Simulation summary

compound  symmetry  case  functional  remark  result
Ti6Ga2O  Fm-3m  -  DFT (r2SCAN)  -  modulus of rigidity (G) 60 GPa; Young's modulus (Y) 159 GPa
ZrPt  Cmcm  (131) surface  DFT (r2SCAN)  -  E_surf 1.91 J m⁻²
Ba15Zr4Ti12SnO48  Cm  no spin  hybrid DFT (HSE06)  -  volumetric mass density 6.03 g/cm3
Ti4CO  I-4m2  -  DFT (r2SCAN)  -  bulk modulus 176 GPa
MgZn3Se4  I-42m, tetragonal  neutral missing zinc atom, Zn-rich chemical potentials  DFT (r2SCAN)  -  E_form 4.02 eV
Zr3CoGe2  Pnma, orthorhombic  -  DFT (r2SCAN)  -  calculated bandgap 0.00 eV
Ta3Ga2  P4132  -  DFT (r2SCAN)  -  volume per atom 16.5 Å3/atom
FeRhSb6  C2/m  -  DFT (r2SCAN)  -  formation energy per atom -0.20 eV/atom
Lu2MoTc3  P6_3/mmc, hexagonal  -  DFT (r2SCAN)  -  modulus of rigidity (G) 40 GPa; Young's modulus (Y) 111 GPa
inverse spinel zinc orthostannate  Imma, orthorhombic  interstitial magnesium  DFT (r2SCAN)  with one Zn atom pushed out of its site, may include the filling of a band  insertion voltage V_ins (one Mg atom added) 0.30 V
(110) Ni3Zn surface  I4/mmm, tetragonal  -  DFT (r2SCAN)  -  E_surf 2.16 J m⁻²
Li3CrO4  Pmn21  -  r2SCAN+U  -  bulk modulus 70 GPa
(20-1) Sr3RhZn3 surface  C2/m, monoclinic  -  DFT (r2SCAN)  -  meta-GGA (r2SCAN) adsorption energy for *O -1.94 eV; energy of adsorption of CO (r²SCAN meta-GGA) -1.87 eV; E_ads(O) − E_ads(CO) (r²SCAN) -0.068 eV
LiBiO2  P4/nmm, tetragonal  -  DD-r2SCANH with spin-orbit coupling  -  calculated bandgap 1.37 eV
CoOsAl2  P4/mmm, tetragonal  -  DFT (r2SCAN)  -  maximum local moment m_max 0.76 μB; net magnetization 0.00 T; absolute DOS spin polarization at EF 0.00 %; ferromagnetic stabilization energy relative to the lowest competing magnetic order -23 meV per magnetic atom
TiNi6Zn  Cmmm, orthorhombic  -  DFT (r2SCAN)  -  volumetric mass density 8.58 g/cm3; signed distance to the hull of all other phases (positive above) 85 meV atom⁻¹; cohesive energy 4.47 eV/atom; D(EF) 0.98 per eV per atom
ScSe3  P2_1/m, monoclinic  -  optB86b-vdW  -  total magnetic moment per atom 0.00 μ_B/atom
(110) MgRhIn4 surface  I4/mcm, tetragonal  -  DFT (r2SCAN)  on the first side of (110), C next to Mg and Rh, H to Rh  adsorption energy ΔE_ads of CH4 dissociated into neighboring fragments, calculated with r2SCAN 0.58 eV
La5AsS4  I4/mmm, tetragonal  -  r2SCAN+rVV10  -  volume per atom 26.1 Å3/atom
BaZn2O3  Pna21  species: CO2  DFT (r2SCAN)  -  exothermicity of the CO2 uptake reaction 2.59 eV per molecule; gravimetric CO2 uptake in the first step 13.9 %
Bi7CrSb24S48  P1, triclinic  -  r2SCAN+rVV10  -  modulus of rigidity (G) 16 GPa; Young's modulus (Y) 40 GPa
CaCrO3  Pnma, orthorhombic  -  r2SCAN, with HSE06's ε∞  -  εs 37.9
YZnC  Cmcm  -  rev-vdW-DF2  -  formation energy per atom -0.19 eV/atom
Sc31AsO64  Cm  -  DFT (r2SCAN)  -  volumetric mass density 4.07 g/cm3; signed distance to the hull of all other phases (positive above) 114 meV atom⁻¹; cohesive energy 6.28 eV/atom